| formula | case | functional | result |
|---|---|---|---|
| monoclinic (P21/c) ZrO2 | clamped to the polar phase's (111) plane at +2% biaxial strain, in its own lowest orientation | r²SCAN+rVV10 | mean Born dynamical charge of Zr 5.32 e; mean Born dynamical charge of O -2.66 e |
| polar orthorhombic ZrO$_2$ (S.G. 29, Pca21), 1.56% O site vacancies, uncompensated | (001) film at +2% biaxial strain, Zr32O63 cell | r²SCAN+rVV10 | mean Born dynamical charge of Zr 5.33 e; mean Born dynamical charge of O -2.71 e |
| Zr-doped m-HfO$_2$ (P21/c, 75% of cation sites) with layer-by-layer dopant filling of adjacent cation planes normal to the polar phase's c axis | stress-free, Zr24Hf8O64 cell | r²SCAN+rVV10 | mean Born dynamical charge of Zr 5.27 e; mean Born dynamical charge of Hf 5.23 e; mean Born dynamical charge of O -2.63 e |